{"formula": "Ga₂In₂PSb₃", "sg": "P3m1", "xc": "PET-OMat-S (machine-learned potential)", "remark": "without LO-TO splitting", "top zone-centre optical mode [cm⁻¹]": 286}